Computed values

ZrIrPdCu (space group Pmmm)
functional: r2SCAN meta-GGA
ε$_{2}$ at 0.5 eV excluding the intraband (Drude) term: 12
ε$_{2}$ at 0.75 eV excluding the intraband (Drude) term: 13
ε$_{2}$ at 1 eV excluding the intraband (Drude) term: 18
ε$_{2}$ at 1.25 eV excluding the intraband (Drude) term: 24
ε$_{2}$ at 1.5 eV excluding the intraband (Drude) term: 29
ε$_{2}$ at 2 eV excluding the intraband (Drude) term: 44

AuInCl$_{4}$ (space group I$\bar{4}$)
functional: r²SCAN+rVV10 shifted to the HSE06 gap
refractive index perpendicular to the c axis at 589 nm: 1.95
n (E ∥ c, λ = 589 nm): 1.94

NaLaCo$_{4}$P$_{4}$ (space group P4/mmm)
functional: r2SCAN meta-GGA
N_5d(E$_{F}$) of La in states/(eV·La atom): 0.64
N_4f(E$_{F}$) of La in states/(eV·La atom): 0.11
N_3d(E$_{F}$) of Co in states/(eV·Co atom): 0.70
N_3p(E$_{F}$) of P in states/(eV·P atom): 0.28

langasite-type La$_{3}$Zn$_{3}$Ge$_{2}$SbO$_{14}$
functional: r²SCAN shifted to the HSE06 gap
refractive index n (λ → ∞): 1.87
ion-clamped dielectric constant: 3.51
n at 589 nm: 1.90
zero-frequency electronic birefringence Δn(0): 0.014
birefringence Δn at 589 nm: 0.014
ν$_{d}$: 44